First-principles data

When tetragonal Sr2PdH4 [I4/mmm, no. 139] is calculated with DFT-PBEsol, the theoretical minimum direct band gap is 1.263 eV. We ran PET-OMat-S (machine-learned potential) on trigonal Ni4Cu5Sn3 [P3m1, no. 156] (-0.5% biaxial strain in the (11-20) plane) and found that its mean atomic volume is 13.6 Å³/atom. When orthorhombic VNi [Pmma, no. 51] is calculated with r²SCAN+rVV10, the mean atomic volume is 11.5 Å³/atom. We ran PBEsol+SOC on cubic NbIrCu4 [F-43m, no. 216] and found that its mean density of states in a window of roughly ±0.2 eV centred on E_F is 0.236 states/eV per atom. When orthorhombic TaRhCu2Ni2 [Imm2, no. 44] is calculated with DFT-PBEsol, the minimum optical phonon frequency ω_min at the Γ point (imaginary modes negative) is 96.31 cm⁻¹. We ran DFT-HSE06 on cubic Ba2RuZnO6 [Fm-3m, no. 225] (remark: not the ground state) and found that its theoretical E_gap is 0.00 eV. We ran MACE-MPA-0 (machine-learned potential) on orthorhombic Hf2Pt3Mn3 [Pmmm, no. 47] and found that its K_0 is 184 GPa. We ran PET-MAD-S 1.6 (machine-learned potential) on Mo3Ru3Ga2 [R3m] (+3% biaxial strain in the (0001) plane, other dimensions held) and found that its ΔE vs. the undeformed cell is 43.07 meV/atom and its average in-plane stress (σ_xx + σ_yy)/2 (tensile > 0) is 15.22 GPa.